Calculated properties

DFT (r2SCAN) predicts that Cs$_{3}$NaTe$_{2}$ in Ibam has a r2SCAN band gap without spin-orbit coupling of 2.37 eV. DFT (r2SCAN) gives SbAsTeSe$_{2}$ in R3m a r2SCAN band gap without spin-orbit coupling of 0.30 eV. DFT (r2SCAN) predicts that AgCdGaTe$_{3}$ in Cm has a r2SCAN band gap without spin-orbit coupling of 0.32 eV. DFT (r2SCAN) gives Cs$_{2}$RbAlAs$_{2}$ in Ibam a r2SCAN band gap without spin-orbit coupling of 0.97 eV. DFT (r2SCAN) predicts that CeTh$_{2}$N$_{4}$ in Pbam has a r2SCAN band gap without spin-orbit coupling of 1.31 eV. DFT (r2SCAN) gives BaGeOF4 in Pbcm a r2SCAN band gap without spin-orbit coupling of 5.06 eV. DFT (r2SCAN) predicts that monoclinic Rb2CeAg2Se4 in C2/m has a r2SCAN band gap without spin-orbit coupling of 0.40 eV. DFT (r2SCAN) predicts that C$_{14}$H$_{10}$O$_{4}$N$_{2}$ in P-1 has a r2SCAN band gap without spin-orbit coupling of 1.77 eV. DFT (r2SCAN) predicts that SCl2 in P212121 has a r2SCAN band gap without spin-orbit coupling of 2.26 eV. DFT (r2SCAN) predicts that antiperovskite Sr$_{3}$PN in Pm-3m has a r2SCAN band gap without spin-orbit coupling of 0.80 eV. DFT (r2SCAN) gives CaZn2(AsO4)2·4H2O in Pc a r2SCAN band gap without spin-orbit coupling of 3.98 eV. DFT (r2SCAN) predicts that CsGaHfCl$_{6}$ in P-31c has a r2SCAN band gap without spin-orbit coupling of 3.56 eV. DFT (r2SCAN) predicts that β-cobalt oxyhydroxide has a r2SCAN band gap without spin-orbit coupling of 1.68 eV. DFT (r2SCAN) predicts that C$_{10}$H$_{12}$O$_{8}$ in P-1 has a r2SCAN band gap without spin-orbit coupling of 3.30 eV. DFT (r2SCAN) predicts that CsAuSiSe$_{3}$ in C2/m has a r2SCAN band gap without spin-orbit coupling of 1.85 eV. DFT (r2SCAN) gives C17H20AlNS in P-1 a r2SCAN band gap without spin-orbit coupling of 2.84 eV. DFT (r2SCAN) predicts that LiBi$_{3}$O$_{4}$Cl$_{2}$ in Amm2 has a r2SCAN band gap without spin-orbit coupling of 3.05 eV. DFT (r2SCAN) gives CeZr$_{7}$O$_{16}$ in P1 a r2SCAN band gap without spin-orbit coupling of 2.33 eV. DFT (r2SCAN) gives InGa4I5 in Immm a r2SCAN band gap without spin-orbit coupling of 1.31 eV. DFT (r2SCAN) predicts that CsAlP$_{2}$TeS$_{6}$ in C2 has a r2SCAN band gap without spin-orbit coupling of 2.32 eV. DFT (r2SCAN) gives tin selenide in Cmcm a r2SCAN band gap without spin-orbit coupling of 0.46 eV. As measured, SnSe (Pnma) has a band gap of 0.9 eV (indirect). DFT (r2SCAN) gives Tl$_{2}$TiCl$_{5}$F in I4mm a r2SCAN band gap without spin-orbit coupling of 1.99 eV. DFT (r2SCAN) predicts that K2SBr2Cl4 in I4/m has a r2SCAN band gap without spin-orbit coupling of 1.82 eV. DFT (r2SCAN) gives silver monofluorophosphate in C2/c a r2SCAN band gap without spin-orbit coupling of 1.39 eV.